Task: estimate the r²SCAN result for a Zr–O defect pair (Zr_Y–O_i) in cubic yttrium(III) oxide (charge state +1, at the Y site coordinated by 6 O at 2.25–2.33 Å) (remark: such values missed their lab check).
Answer: initial-state ΔBE(O 1s) vs. defect-free crystal (single atom at r = 3.1 Å from defect center) 0.72 eV, initial-state ΔBE(O 1s) vs. defect-free crystal (single atom at r = 3.5 Å from defect center) 0.23 eV, initial-state ΔBE(O 1s) vs. defect-free crystal (single atom at r = 3.8 Å from defect center) 0.25 eV, initial-state ΔBE(O 1s) vs. defect-free crystal (single atom at r = 3.9 Å from defect center) 0.24 eV and initial-state ΔBE(O 1s) vs. defect-free crystal (single atom at r = 4.1 Å from defect center) 0.39 eV

Task: estimate the r²SCAN result for a Ca–N defect pair (Ca_Al–N_O) in corundum (aluminium oxide) (charge state 0) (remark: such values missed their lab check).
Answer: initial-state ΔBE(O 1s) vs. defect-free crystal (single atom at r = 2.4 Å from defect center) -0.46 eV, initial-state O 1s core-level binding energy shift relative to pristine bulk for an atom 2.6 Å from the defect center (3rd highest value among 3 inequivalent site types at that distance) -0.64 eV, initial-state ΔE_B(O 1s) w.r.t. perfect crystal (one atom at r = 2.6 Å from defect center, 2nd highest value of 3 site types at this r) -0.23 eV, initial-state O 1s BE shift vs. pristine bulk (one atom at 2.6 Å from the defect center, highest-valued of 3 distinct environments there) 2.40 eV, average change in oxygen 1s binding energy from its perfect-crystal value for 2 atoms 2.8 Å from the defect center (initial-state approximation) -0.82 eV and initial-state ΔBE(O 1s) vs. defect-free crystal (single atom at r = 2.9 Å from defect center) -0.06 eV